[r²SCAN] cubic boron nitride [No. 216], vanadium substitutional on B, ground-state configuration in each charge state (remark: not checked against measurements): (+1/0) level relative to the valence band maximum = 1.55 eV, d(ET − EV)/dp, +1/0 level = 4 meV/GPa, linear pressure coefficient of E_CBM − ε(+1/0) = -1 meV/GPa
[ωB97M-V//ωB97X-D3(BJ)] gaseous Ni(CO)3, name: tricarbonylnickel (remark: not checked against measurements): vertical EA = 0.73 eV, adiabatic electron affinity Eea = 0.89 eV, vertical detachment energy of the anion = 1.02 eV
[rev-vdW-DF2] the reaction CHNH2* → CNH2* + H* on Si/Ti-terminated C54-TiSi2(131) (axes a < b < c): r(C···H) of the scissile bond in the transition structure = 1.62 Å, modulus of the imaginary harmonic frequency of the transition structure on a rigid slab = 1066 cm⁻¹, total net Bader charge of the adsorbed species in the TS geometry = -1.39 e, ZPVE correction to the forward barrier height = -0.13 eV
[PBEsol] periodic anatase TiO₂/HfO₂ (001) heterostructure, alternating 3 and 1 cation planes, zero stress, space group C2 (remark: not checked against measurements): lowest optical phonon frequency ω(Γ) for the 24-atom cell with no LO-TO correction = 41 cm⁻¹, highest zone-centre optical phonon frequency in the 24-atom cell without LO-TO splitting = 875 cm⁻¹